rutile-phase TiO₂ containing 1 Zn and 1 W in place of Ti atoms per 16 formula units, lowest-energy configuration found, zero stress, Fmm2, ideal rutile axes a ≤ b by PBEsol (remark: the same calculation in r2SCAN+rVV10 missed its lab check; the cell is polar, so this may be a frozen ferroelectric's response; its symmetry isn't settled; undoped rutile TiO2 comes out much too soft) → soft-mode frequency ωs in the a direction -9 1/cm, soft-mode frequency ωs in the b direction -9 1/cm, frequency of the c-polarised soft phonon 47 1/cm, Δε_soft/ε_ion along a 0.94, soft-mode share of the b-axis lattice permittivity 0.94, Δε_soft/ε_ion along c 0.61
periodically repeated stack of (100)-oriented TiO₂ and HfO₂ layers on a common anatase lattice, 2 and 2 cation planes in turn, stress-free, space group Pmna, the ideal anatase cell's axes by LDA (remark: the same calculation in r2SCAN+rVV10 missed its lab check; functionals give different space groups) → soft-mode frequency ωs in the a direction 239 1/cm, soft-mode frequency ωs in the b direction 68 1/cm, frequency of the c-polarised soft phonon 283 1/cm, Δε_soft/ε_ion along a 0.44, soft-mode share of the b-axis lattice permittivity 0.36, Δε_soft/ε_ion along c 0.65
BaZrO₃ (perovskite, 8 f.u.) with Er-for-Zr substitution (×2) and O vacancy (×1), energetically lowest arrangement found, zero-stress geometry, Pmm2, pseudocubic a ≤ b ≤ c (a shortest, c longest) by r2SCAN+rVV10 (remark: this method missed its lab check; the cell is polar, so this may be a frozen ferroelectric's response) → soft-mode frequency ωs in the a direction 77 1/cm, soft-mode frequency ωs in the b direction 109 1/cm, frequency of the c-polarised soft phonon 101 1/cm, Δε_soft/ε_ion along a 0.14, soft-mode share of the b-axis lattice permittivity 0.12, Δε_soft/ε_ion along c 0.11
TiO₂ (anatase, 16 f.u.) with Ti partially replaced by 1 Sc and 1 P, most stable configuration found, fully relaxed cell, P1 symmetry, ideal anatase axes with a ≤ b by PBEsol (remark: the same calculation in r2SCAN+rVV10 missed its lab check; the cell is polar, so this may be a frozen ferroelectric's response) → soft-mode frequency ωs in the a direction 58 1/cm, soft-mode frequency ωs in the b direction 43 1/cm, frequency of the c-polarised soft phonon 300 1/cm, Δε_soft/ε_ion along a 0.40, soft-mode share of the b-axis lattice permittivity 0.22, Δε_soft/ε_ion along c 0.12
(La, Na) co-doped Ruddlesden-Popper Sr₄Ti₃O₁₀ (2 La and 2 Na on Sr sites per 2 formula units), lowest arrangement found, stress-free, space group Pc, the ideal Ruddlesden-Popper cell's axes a ≤ b by r2SCAN+rVV10 (remark: this method missed its lab check; the Ruddlesden-Popper cell can't hold tilts that may lower it; the cell is polar, so this may be a frozen ferroelectric's response; its symmetry isn't settled; its force constants are noisier than usual) → soft-mode frequency ωs in the a direction 134 1/cm, soft-mode frequency ωs in the b direction 134 1/cm, frequency of the c-polarised soft phonon 231 1/cm, Δε_soft/ε_ion along a 0.17, soft-mode share of the b-axis lattice permittivity 0.17, Δε_soft/ε_ion along c 0.12
RP-phase Sr₅Ti₄O₁₃ with 4 Pb_Sr per 2 f.u., lowest-energy configuration found, zero stress, SG P1̄, ideal RP-cell axes a ≤ b by LDA (remark: the same calculation in r2SCAN+rVV10 missed its lab check) → soft-mode frequency ωs in the a direction 93 1/cm, soft-mode frequency ωs in the b direction 59 1/cm, frequency of the c-polarised soft phonon 49 1/cm, Δε_soft/ε_ion along a 0.26, soft-mode share of the b-axis lattice permittivity 0.15, Δε_soft/ε_ion along c 0.46
rs-CaO (16-f.u. supercell, 8 Ca replaced with Sr), stress-free P1 structure, one SQS configuration, axes of the pseudocubic cell with a ≤ b ≤ c by PBEsol (remark: the same calculation in r2SCAN+rVV10 missed its lab check) → soft-mode frequency ωs in the a direction 149 1/cm, soft-mode frequency ωs in the b direction 159 1/cm, frequency of the c-polarised soft phonon 162 1/cm, Δε_soft/ε_ion along a 0.20, soft-mode share of the b-axis lattice permittivity 0.15, Δε_soft/ε_ion along c 0.15
TiO₂ (anatase, 16 f.u.) with Ti partially replaced by 1 Y and 1 Sb, most stable configuration found, fully relaxed cell, C2 symmetry, ideal anatase axes with a ≤ b by LDA (remark: the same calculation in r2SCAN+rVV10 missed its lab check; the cell is polar, so this may be a frozen ferroelectric's response) → soft-mode frequency ωs in the a direction 247 1/cm, soft-mode frequency ωs in the b direction 247 1/cm, frequency of the c-polarised soft phonon 304 1/cm, Δε_soft/ε_ion along a 0.14, soft-mode share of the b-axis lattice permittivity 0.14, Δε_soft/ε_ion along c 0.16